(100) silicon substrate, originally bare with buckled dimers in a p(2×2) pattern, that has taken up 6.8 × 10¹⁴ HBr/cm², recoil ejection of Br from the surface, kick along the outward normal to the Br atom, which has 1 Br-Si bond to the surface and is outermost, 1.18 nm² cell at 0 K, one trajectory after a recoil of 4.076 eV, the departing fragment being the kicked atoms with any ligands that hung on them, less any that have broken away; r²SCAN molecular dynamics (remark: may be off, as the trajectory didn't conserve energy well); decelerating force on the departing fragment at 583.79 fs 0.21 eV/Å; decelerating force on the departing fragment at 823.59 fs -0.62 eV/Å
reaction Ru(cymene)(chd)* → Ru(chd)* + cymene* on Ru(10-11), chd: 1,3-cyclohexadiene, cymene: p-cymene; harmonic transition-state theory on r²SCAN+rVV10//rev-vdW-DF2 (remark: the same calculation in rev-vdW-DF2 missed its lab check on barriers; an adsorbate's ring lies on the surface, and has nearly left its metal; the program warned about an electronic state; the path may rise further; only an estimate, as no saddle converged); log10 of the reverse reaction rate per site in s⁻¹ at unit coverages and 300 °C -31.5
amorphous indium-gallium oxide (1:2 In:Ga), In atom (bonded to 6 O; 3.62 Å from the defect) at an O vacancy (charge +2; the missing O was bonded to 1 In and 2 Ga; nearest metals In at 2.4 Å, Ga at 2.5 Å, Ga at 2.6 Å, Ga at 2.8 Å and Ga at 3.2 Å); HSE06 on r²SCAN geometries (remark: such values missed their lab check, which had only other elements; a learned potential made the glass; includes a lasting rearrangement of the glass); ¹¹⁵In nuclear quadrupole coupling constant (C_Q) 239 MHz
bare CoSi2(111), ending in a Si-Co-Si trilayer, ordered monolayer of the phosphonic acid C4H11O3P (R-PO(OH)2 → RPO3H* + ½ H2, R = butyl), 4.1 molecules/nm², 2 per cell; rev-vdW-DF2 (remark: this kind of calculation missed its lab check; such changes were mostly too negative; a packing that reacted further is lower, so the layer may not last); work function difference (coated minus uncoated) -1.88 eV
am-InGaZnO₄, In atom (neighbours O at 2.05, 2.06, 2.07 and 2.13 Å; nearest metal Ga at 3.17 Å; 2.19 Å from the defect) at an O vacancy (charge +2; the missing O was bonded to 3 In; nearest metals In at 2.1 Å, In at 2.2 Å, In at 2.4 Å, Ga at 3.2 Å and In at 3.3 Å); r²SCAN ΔSCF (remark: not checked against measurements; a learned potential made the glass; without the cell's charged background, about 0.2 eV higher per unit of positive charge); indium 3d core-level binding energy minus its mean value in the film without defects 0.65 eV
WC (tungsten carbide) (space group #187), La_W defect; r²SCAN (remark: not checked against measurements; may not be converged with the cell's size); heat of solution of lanthanum (references: bulk La and bulk W) 7.19 eV
amorphous gallium-zinc oxide (1:1 Ga:Zn), O atom (bonded to 1 Ga and 3 Zn; 2.54 Å from the defect) at interstitial H (charge -1; as H on metal; nearest metals Zn at 1.6 Å, Ga at 1.8 Å, Zn at 2.4 Å, Ga at 3.0 Å and Zn at 3.1 Å); HSE06 on r²SCAN geometries (remark: such values missed their lab check; a learned potential made the glass; usually not the lowest form at this charge); nuclear quadrupole coupling constant C_Q of ¹⁷O -2.27 MHz
aqueous cleavage of the Si-O bond of Si-OH at a corner of the cage Si4O6, whose other corners bear H (a cluster model of SiO2) by water (helped by H3PO4), 3 additional explicit H₂O, etchant at 1 mol L⁻¹, associative reaction path; ωB97M-V/SMD//B3LYP-D4 (remark: this method missed its lab check; the change with temperature is unreliable; a structure keeps a stray imaginary mode); Gibbs free energy barrier at 80 °C (largest rise from the reactants or any preceding minimum) 70.6 kJ mol⁻¹; base-10 logarithm of the per-bond Eyring rate in s⁻¹ at 80 °C and an etchant concentration of 1 mol L⁻¹ 2.4; Gibbs free energy barrier at 160 °C (largest rise from the reactants or any preceding minimum) 87.7 kJ mol⁻¹; base-10 logarithm of the per-bond Eyring rate in s⁻¹ at 160 °C and an etchant concentration of 1 mol L⁻¹ 2.4
Mo (molybdenum) (space group #229), Cl_Mo + N_i defect complex, supercell of 108 sites, d_pair = 2.41 Å, no host neighbors in common, CN(N–Mo) = 5; PBEsol on rescaled r²SCAN geometries (remark: not checked against measurements; the interaction reaches far, so further shells and periodic images may matter); binding energy Eb (positive values indicate an attractive interaction) 1.208 eV
α-alumina, Oᵢ-Hf_Al associate, charge +2, spin 1/2, about C1 symmetry, nucleus: O with 3 Al at 1.86 to 2.01 Å and 1 Hf at 1.99 Å, 2.37 Å from the atom with the most spin; HSE06; ¹⁷O principal hyperfine coupling constant (smallest in magnitude) 1.96 MHz; ¹⁷O A-tensor eigenvalue of intermediate magnitude 2.03 MHz; ¹⁷O principal hyperfine coupling constant (largest in magnitude) -13.9 MHz; A_iso^core(¹⁷O) 4.12 MHz
monoclinic hafnium oxide, Cuᵢ-In_Hf associate, charge +2, atom: In with 7 O at 2.11 to 2.34 Å and 1 Cu at 2.56 Å, part of the defect; HSE06 ΔSCF on r²SCAN geometries (remark: such values missed their lab check, which had only other elements); ΔEB(In 3d) relative to In_Hf (q = -1) 0.97 eV
low quartz (silica), Cuᵢ-C_O associate, charge +2, spin 1/2, about C1 symmetry, nucleus: Si with 3 O at 1.59 to 1.60 Å and 1 C at 1.85 Å, 1.85 Å from the atom with the most spin; PBEsol on HSE06 geometries (remark: may be spin-contaminated; the isotropic part lacks core polarization); Si-29 contact hyperfine constant 18.9 MHz; anisotropic ²⁹Si hyperfine constant b (A∥ = a + 2b) -2.22 MHz